formula	space group	case	theory	remark	result
CaAl2Si2	P-3m1	-	DFT (r2SCAN)	-	1/α at 30.4 nm (TDDFT) 47.4 nm; 1/α at 58.4 nm (TDDFT) 194.1 nm; TD-DFT reflectivity R at λ = 30.4 nm 0.51 %; TD-DFT reflectivity R at λ = 58.4 nm 1.5 %; α⁻¹(30.4 nm)/α⁻¹(58.4 nm) 0.244
In3GaSb4	I-42m, No. 121	-	r2SCAN+rVV10	-	density ρ 5.67 g/cm3; signed distance to the hull of all other phases (positive above) 5 meV per atom; cohesive energy (E_coh) 2.97 eV atom⁻¹
Zr5N6	C2/m, No. 12	-	time-dependent r2SCAN	-	main peak position of the TDDFT energy-loss function 22.1 eV
BiIn4Se3	I4/mmm	-	r2SCAN+rVV10	-	ΔHf -0.43 eV atom⁻¹
γ-Nb4N3	-	-	DFT (r2SCAN)	-	minimum over directions of the phonon-limited resistivity ρ at 300 K (r2SCAN, with SOC correction if any) 33.17 μΩ-cm
HgCd4Te5	I-4, No. 82	temperature: 300	Boltzmann equation in r2SCAN+rVV10	-	directionally averaged lattice thermal conductivity κL at 300 K from the r2SCAN phonon BTE 1.41 W m⁻¹ K⁻¹; lowest principal lattice thermal conductivity at 300 K from the phonon Boltzmann equation with r2SCAN force constants 1.27 W m⁻¹ K⁻¹; r2SCAN Boltzmann-transport lattice thermal conductivity anisotropy (highest/lowest direction) at 300 K 1.17; mean phonon Γ/ω (r2SCAN+vdW, 300 K) 3.9 %
Bi2O2S	Pnnm	-	HSE06 with spin-orbit coupling	-	E_inv (HSE06, negative for inverted bands) 1.64 eV; HSE06+SOC band gap 1.24 eV; topological energy gap from the HSE06 hybrid functional 0.00 eV
CsIn3Pb	Cmcm, No. 63	-	DFT (r2SCAN)	-	density ρ 6.65 g/cm3; signed distance to the hull of all other phases (positive above) 16 meV per atom; cohesive energy (E_coh) 2.37 eV atom⁻¹; density of states at the Fermi level 0.34 per eV per atom
Hf4CN	P-3m1, No. 164	-	DFT (r2SCAN)	-	density ρ 12.83 g/cm3; signed distance to the hull of all other phases (positive above) 53 meV per atom; cohesive energy (E_coh) 7.34 eV atom⁻¹; density of states at the Fermi level 0.71 per eV per atom
TiMoN2	P63/mmc	-	DFT (r2SCAN)	-	ΔHf -1.12 eV atom⁻¹
HgZn2Te3	Imm2, No. 44	temperature: 300	DFT (r2SCAN)	-	phonon thermal conductivity κph in the direction where it is highest, from the Boltzmann equation with r2SCAN at 300 K 2.64 W m⁻¹ K⁻¹; directionally averaged lattice thermal conductivity κl at 300 K for a monoisotopic composition (Peierls–Boltzmann equation, r2SCAN) 2.21 W m⁻¹ K⁻¹; fractional four-phonon contribution to the inverse lifetime of heat-carrying phonons at 300 K from Boltzmann transport theory at the r2SCAN level 25.6 %; phonon MFP at 50% of cumulative κL at 300 K from the Boltzmann transport equation with r2SCAN 73.4 nm; lattice thermal conductivity κa at 300 K from r2SCAN BTE calculations 2.64 W m⁻¹ K⁻¹; κL along b at 300 K (r2SCAN, phonon BTE) 1.92 W m⁻¹ K⁻¹
MgHg2Te3	Imm2, No. 44	temperature: 300	hybrid DFT (HSE06)	-	phonon thermal conductivity along c at 300 K from Boltzmann transport calculations with the HSE06 hybrid functional 1.24 W m⁻¹ K⁻¹
NiCu2Zn	P4/mmm, No. 123	-	DFT (r2SCAN)	-	fraction of the positive contribution to thermal expansion canceled by modes with negative Grüneisen parameters at 300 K (r2SCAN) 0.00 %; direction-averaged CLTE at 300 K (full QHA with r2SCAN) 15.1 ppm/°C; absolute deviation of the average CLTE at 300 K from 21 × 10⁻⁶/K, calculated with r²SCAN 7.1 ppm/°C
LaRhTeO6	P-31c, No. 163	temperature: 600, carriers: electrons, doping: 19	DFT (r2SCAN)	-	n-type power factor anisotropy at 600 K (AMSET, best-axis peak over worst-axis value at the same doping) 4.1; peak n-type ZT at 600 K with an assumed lattice thermal conductivity 0.11; deformation potential Ξ of the conduction band 4.3 eV; high-frequency dielectric constant ε∞ used in the AMSET calculation 4.6
Sr2La2O5	C2/m	-	DFT (r2SCAN)	-	ΔHf -3.23 eV atom⁻¹
Li7SbO6	R3, No. 146	-	DFT (r2SCAN)	-	shear elastic modulus 62 GPa; modulus of elasticity in tension 154 GPa
FeTiTe	F-43m	-	DFT (r2SCAN)	-	shear elastic modulus 83 GPa; modulus of elasticity in tension 212 GPa
MgSc2O4	Fd-3m, No. 227	-	r2SCAN+rVV10	-	average volume per atom 11.9 Å³/atom
CaBi2Ta2O9	Cmc21	(511) surface	r2SCAN+rVV10	-	specific surface energy 1.29 J/m2
K5Te3	I4/m, No. 87	wavelength: 850, thickness: 1500, diameter: 30, bias: 3, gap: HSE06, bands: hse06, hole mobility: 1.5	a photodiode's simulation (drift-diffusion from r2SCAN+rVV10 and HSE06, with an input set by hand)	with an input set by hand	bandwidth (BW) as a photodiode 0.15 GHz; quantum efficiency at a wavelength of 850 nm 39 %; bandwidth-efficiency product 0.06 GHz; saturation current density J_sat 19.4 A/cm²
orthorhombic CdP2	-	-	DFT (r2SCAN)	-	ΔHf -0.20 eV atom⁻¹
Mg2ScCr3S8	R-3m, No. 166	-	r2SCAN+rVV10	-	direction-averaged CLTE at 300 K (full QHA with r2SCAN) 6.8 ppm/°C; fraction of the positive contribution to thermal expansion canceled by modes with negative Grüneisen parameters at 300 K (r2SCAN) 9 %
OsAl	Pm-3m	(111) surface	DFT (PBEsol)	-	workfunction 4.86 eV
(111) Nb3Ga2 surface	P4/mbm, No. 127	-	DFT (r2SCAN)	-	workfunction 4.26 eV